Computed values

* Mo8CdCa7Ba8F56 (P1, No. 1): r2SCAN+U (remark: the magnetic order is undecided) net magnetization 0.30 μB/atom
* Al2NbTi3 (10-13) (P-3m1, No. 164): r2SCAN γ_surf 2.12 J/m^2
* Ca4Sb2S (100) (I-42d, No. 122): the study of adsorption in HSE06 (starting from r2SCAN's structures) (remark: at this coverage) ΔE_H* (HSE06) 0.48 eV
* Al5Cu (102) (P4/mmm, No. 123): r2SCAN+rVV10 electron work function 4.18 eV
* Nb20Ge14C (P-31m, No. 162): r2SCAN calculated band-gap energy 0.00 eV
* Au2CuSbS4 (I-42m, No. 121): HSE06 formation energy from the elements -0.04 eV atom⁻¹
* YPd3Ga2 (P6/mmm), (11-21) surface: r2SCAN γ_surf 1.24 J/m^2
* Fe2Co5Ni5 (C2/m): r2SCAN maximum magnetic moment on an individual atom 3.02 μ_B, magnetic polarization J 1.64 T, unsigned degree of spin polarisation at E_F 62 %, ferromagnetic stabilization energy relative to the lowest competing magnetic order 80 meV per magnetic atom
* AuIn16Nb15O48 (P1): r2SCAN+rVV10 net magnetization 0.00 μB/atom
* Fe4CoZnO8 (F-43m, No. 216): r2SCAN+U K_0 184 GPa
* NaGa(SO4)2 (C2/m): r2SCAN+rVV10 atomic volume 11.6 A^3/atom
* Ru3FeBa12O28 (P1, No. 1): r2SCAN maximum magnetic moment on an individual atom 2.15 μ_B, magnetic polarization J 0.10 T, ferromagnetic stabilization energy relative to the lowest competing magnetic order 6 meV per magnetic atom
* Bi25GaO39 (P1): HSE06 formation energy from the elements -1.14 eV atom⁻¹
* Cr3Si-type Mo3Si (100): r2SCAN electron work function 4.35 eV
* ZrLi2Br6 (P-31m, No. 162): HSE06 calculated band-gap energy 3.80 eV
* Ga4GeAs2Te (I-42m), (110) surface: r2SCAN+rVV10 γ_surf 0.77 J/m^2